First-principles data

[DFT-r2SCAN] Ag_i in amorphous La2O3, defect charge +1, energetically preferred site of each cell, arithmetic mean over cells (remark: a learned potential made the glass): Bader charge on the Ag atom = 0.45 e, M_tot = 0.0 Bohr magnetons